Task: estimate the r²SCAN result for Li_Be-V_Be in bromellite (BeO) (minimum-energy configuration at every charge state) (remark: the pair may not be bound; not checked against measurements).
Answer: transition level above valence band (-1/-2) 1.79 eV, pressure coefficient of the transition level's height above the valence band (-1/-2) 10 meV/GPa and pressure coefficient of the transition level's depth below the conduction band (-1/-2) 39 meV/GPa

Task: estimate the dielectric-dependent range-separated hybrid r²SCAN result for Te substituting for P in free-standing puckered monolayer black phosphorus (remark: depends on the cell's size; such values missed their lab check).
Answer: transition level above valence band (0/-1) 1.83 eV, transition level below conduction band (0/-1) 0.32 eV and transition level relative to the vacuum level (0/-1) -3.93 eV

Task: estimate the HSE06 result for Zn on Hf's site in free-standing monolayer 1T-HfS2 (remark: one charge is never the lowest in HSE06 (negative U); such values missed their lab check).
Answer: transition level above valence band (+2/+1) 0.65 eV, transition level below conduction band (+2/+1) 1.53 eV, transition level relative to the vacuum level (+2/+1) -6.41 eV, transition level above valence band (+1/0) 0.10 eV, transition level below conduction band (+1/0) 2.08 eV and transition level relative to the vacuum level (+1/0) -6.96 eV

Q: What does r²SCAN with HSE06 band edges + a polaron self-interaction correction give for Ca on Y's site in YAG (Y3Al5O12) (space group Ia-3d) (remark: the host's gap may be too narrow; this method missed its lab check)?
A: The transition level above valence band (0/-1) is 1.36 eV and the transition level below conduction band (0/-1) is 4.89 eV.

Q: What does dielectric-dependent range-separated hybrid r²SCAN give for Te at the S position paired with a vacancy of S across the layer in a free-standing 2H-WS2 monolayer (remark: such values missed their lab check)?
A: The transition level above valence band (0/-1) is 2.29 eV, the transition level below conduction band (0/-1) is 0.64 eV and the transition level relative to the vacuum level (0/-1) is -4.14 eV.

Q: What does dielectric-dependent range-separated hybrid r²SCAN give for isolated In adatom on an unsupported GaS monolayer (remark: such values missed their lab check)?
A: The transition level above valence band (+1/0) is 3.11 eV, the transition level below conduction band (+1/0) is 1.18 eV, the transition level relative to the vacuum level (+1/0) is -4.23 eV, the transition level above valence band (0/-1) is 3.19 eV, the transition level below conduction band (0/-1) is 1.10 eV and the transition level relative to the vacuum level (0/-1) is -4.14 eV.

Q: What does r²SCAN give for O_F-F_i in CaF2 (space group Fm-3m) (minimum-energy configuration at every charge state) (remark: the spin is unsure; not checked against measurements)?
A: The transition level above valence band (0/-1) is 2.59 eV, the pressure coefficient of the transition level's height above the valence band (0/-1) is 9 meV/GPa and the pressure coefficient of the transition level's depth below the conduction band (0/-1) is 58 meV/GPa.

Q: What does HSE06 give for the vanadium-on-tin defect in a suspended monolayer of 1T-SnS2 (remark: such values missed their lab check)?
A: The transition level above valence band (-1/-2) is 3.08 eV, the transition level below conduction band (-1/-2) is -0.55 eV and the transition level relative to the vacuum level (-1/-2) is -4.37 eV.

Task: estimate the r²SCAN result for Hf_Al-H_i in alpha-Al2O3 (net spin moment: 1 μB for charge +1, 0 μB for charge 0) (remark: one charge is never the lowest (negative U); this method missed its lab check).
Answer: transition level above valence band (+1/0) 2.41 eV and transition level below conduction band (+1/0) 4.74 eV

Q: What does r²SCAN give for O_i-O_i in β-Si3N4 (spin-polarized, total moment 0 μB at charge state 0 and 1 μB at charge state -1, not the lowest-energy structure but a metastable one at charge state -1) (remark: this method missed its lab check)?
A: The transition level above valence band (0/-1) is 1.54 eV and the transition level below conduction band (0/-1) is 3.45 eV.

Q: What does DD-RSH-CAM give for Ru_In in ordered In0.25Al0.75P (space group P-43m) (chemically ordered alloy) (remark: less sure for a partly filled d or f shell)?
A: The transition level above valence band (+1/0) is 1.12 eV, the transition level below conduction band (+1/0) is 1.43 eV, the transition level above valence band (0/-1) is 1.73 eV, the transition level below conduction band (0/-1) is 0.82 eV, the transition level above valence band (-1/-2) is 2.18 eV and the transition level below conduction band (-1/-2) is 0.37 eV.

Task: estimate the r²SCAN result for Ru_In in bixbyite In2O3 (at the In site with 6 O neighbors (average distance 2.18 Å), spin moment 3 μB in the +2 charge state and 2 μB in the +1 charge state) (remark: this method missed its lab check).
Answer: transition level above valence band (+2/+1) 0.96 eV and transition level below conduction band (+2/+1) 0.71 eV